Compound & Case & Theory & Remark & Segregation energy referenced to the solute's lowest-energy site in bulk Mo (negative values favor segregation) [eV] \\
\hline
H diffusion along the Σ5 (001) twist grain boundary in bcc Mo & - & RPBE & the same calculation in r2SCAN missed its lab check & -0.86 \\
hydrogen interfacial diffusion at the coincidence-lattice interface of Mo(110) against Si$_3$N$_4$(0001) in its β phase & near-coincidence 15:2 cell, rotated through 19.5°, Si$_3$N$_4$ layer under 3.6% and 1.5% in-plane strain & r2SCAN & this method missed its lab check; an idealized interface & -1.09 \\